Computed values

* Sr$_{2}$TiO$_{4}$ in the Ruddlesden-Popper structure with lanthanum on strontium sites and scandium on titanium sites (1 La and 1 Sc in 4 formula units), most stable of the configurations tested, unstressed, P1 space group: DD-PBE0 on r2SCAN+rVV10 geometries (remark: not checked against measurements) theoretical electronic band gap 3.8 eV
* gas-phase cleavage of W(PF$_{3}$)$_{3}$⁺ into W(PF$_{3}$)$_{2}$ and PF$_{3}$ with charge retention on PF$_{3}$: ωB97M-V//ωB97X-D3(BJ) (remark: not checked against measurements) 0 K dissociation energy 6.16 eV
* one Ca atom on free-standing monolayer h-BN with a 21.8° tilt boundary of pentagons and heptagons, with N-N bonds, where it lands from above, in a periodic sheet of 96 atoms: HSE06+rVV10 on r2SCAN+rVV10 geometries (remark: the cell has a second, opposite boundary) absolute HOMO level on the vacuum scale, atom side -4.87 eV, LUMO energy relative to the vacuum level on the atom's side -2.10 eV
* β-Si3N4(0001) with 6.0 NH2 and 6.0 NH per nm², etch step (*N)2(*NH)SiF + HF(g) → (*N)2SiF2···*NH2 (HF adding across the Si-N back bond (to *NH); biaxially strained by +4%), 1.62 nm² cell: r2SCAN+rVV10 (remark: this method missed its lab check on barriers; a higher saddle may lie on the way) forward barrier from the adsorbed state 1.16 eV, transition state energy E$_{TS}$ referenced to the free reactants 0.42 eV, E$_{a}$ (reverse) 0.40 eV
* rutile TiO2 [P42/mnm], interstitial H, charge 0, spin 1/2, about C1 symmetry, nucleus: Ti with 6 O at 1.90 to 2.01 Å, 3.56 Å from the atom with the most spin: DFT-HSE06 local spin population from Voronoi analysis 0.017 electrons, N$_{s}$↑ − N$_{s}$↓ in the atom's PAW sphere 0.001 electrons, PAW-sphere p spin population of the atom 0.001 electrons, integrated d spin density inside the atomic PAW sphere 0.018 electrons
* a free-standing (011) film of 8 cation layers cut from polar orthorhombic (Pca21) ZrO2, polar axis c, at +3% biaxial strain, with 1 × (OH⁻ added on the positive face and H⁺ added on the negative face) per 40 Å² cell: r2SCAN+rVV10 (remark: not checked against measurements; sensitive to the arrangement of H; the k-mesh can miss a band edge) IP of the P+ surface 7.00 eV, ionization potential of the negatively polarized surface 5.32 eV, electron affinity of the positive polar surface 3.51 eV, electron affinity (negative polarization face) 1.83 eV, theoretical electronic band gap (counting any surface states) 3.5 eV
* fully strained Al$_{0.25}$Ga$_{0.75}$N on (0001) GaN, Ga atom (bonded to 4 N at 1.94 to 1.96 Å; 3.4 Å from the defect's centre; 1.6 Å into the Al0.25Ga0.75N from the interface at the Ga face (0001) of GaN) at interstitial H (charge +1; 2.7 Å into the Al0.25Ga0.75N from the interface at the Ga face (0001) of GaN) in a stack: PBEsol ΔSCF on HSE06 geometries (remark: atoms' shifts narrowly missed their lab check; one small model of the interface; the alloy is an ordered stand-in; includes this model's interface dipole) ΔBE(Ga 2p) vs. the interior average of defect-free GaN 0.40 eV, initial-state contribution to the Ga 2p core-level shift relative to the mean line position inside defect-free GaN 0.37 eV, ΔE$_{B}$(Ga 2p), final-state component, referred to the average line inside the GaN in the defect-free structure 0.03 eV
* non-crystalline HfO$_{2}$ with 6.7 surface OH groups per square nanometer, reaction [C2H3O2]* + Ru(tmm)(CO)3 → [C2H3O2]Ru(tmm)(CO)2* + CO (Ru(tmm)(CO)3 = tricarbonyl(trimethylenemethane)ruthenium) at a full inhibitor layer of acetic acid (bound by AcOH + OH* → C2H3O2* + H2O; 6.7 per nm²), less one molecule per cell,, in-plane cell area 1.19 nm², pressure of the gas 10 Pa: transition-state theory on HSE06-D3(BJ)//r2SCAN+rVV10 (remark: not checked against measurements; an unconfirmed saddle; one patch of a glass that a learned potential made; with estimated vibrations) log₁₀ of the net reaction rate per surface site (s⁻¹) at 150 °C, side reactions ignored -15.5, log₁₀ of the net reaction rate per surface site (s⁻¹) at 250 °C, side reactions ignored -12.6, log₁₀ of the net reaction rate per surface site (s⁻¹) at 350 °C, side reactions ignored -10.7
* interstitial Pb in amorphous SiO$_{2}$, charge +2 e, most stable site in each amorphous cell, cell-averaged: DFT-r2SCAN (remark: a learned potential made the glass) Bader charge on the Pb atom 1.58 e, total spin moment of the cell 0 Bohr magnetons
* polar o-ZrO$_{2}$ co-doped on the cation sublattice with Zn (3.12%) and Mo (3.12%), unstressed, disorder represented by a single Zr$_{30}$ZnMoO$_{64}$ quasirandom cell: r2SCAN+rVV10 crystal density 6.023 g/cc, effective infrared-active mode frequency 294 cm^-1
* amorphous In-Ga-Zn oxide (In:Ga:Zn = 1:3:6), Zn atom (bonded to 4 O at 1.93 to 1.97 Å), defect-free, quenched sample 3: LAK on r2SCAN geometries (remark: such values missed their lab check; a learned potential made the glass) QCC C_Q for Zn-67 13.2 MHz
* the reaction CH3CHCH* → CH3CCH* + H* on Mo/N-terminated β-Mo2N(001): rev-vdW-DF2 carbon-hydrogen distance in the activated complex (bond being broken) 1.70 Å, abs(ν$_{imag}$) at the TS, rigid slab 648 cm^-1, net Bader charge of the adsorbate at the transition state -1.05 e, ZPE correction to the forward barrier -0.11 eV
* substitutional nitrogen (N_O) near the interface in an amorphous HfO$_{2}$-on-InGaZn$_{4}$O$_{7}$ stack, both layers amorphous, d$_{int}$ = 2.7 Å (in a-InGaZn$_{4}$O$_{7}$, from interface #1): DFT-r2SCAN (remark: one site in one model; a metastable level in HSE06; the glass itself may hold the carrier; the same calculation in HSE06 missed its lab check) E(+1/0) − E$_{V}$, with E$_{V}$ of amorphous InGaZn$_{4}$O$_{7}$ 0.47 eV
* gaseous MoCp(CO)3⁺, singlet, cation of: tricarbonyl(cyclopentadienyl)molybdenum: ωB97X-D3(BJ) net Hirshfeld charge on the Mo atom 0.49 e, Hirshfeld charge on the Cp ligand 0.29 e, minimum Hirshfeld charge on a single CO ligand 0.05 e, highest Hirshfeld charge on any carbonyl ligand 0.08 e
* gaseous Ni(allyl)⁺, singlet, cation of: (allyl)nickel: ωB97X-D3(BJ) net Hirshfeld charge on the Ni atom 0.53 e, net charge on the allyl group from Hirshfeld population analysis 0.46 e
* Al$_{5}$W intermetallic [P6$_{3}$22, No. 182]: DFT-r2SCAN (remark: not checked against measurements) ħ²ω_p² (Drude, E ∥ a) 17.6 eV², (ħω_p,c)² 13.7 eV²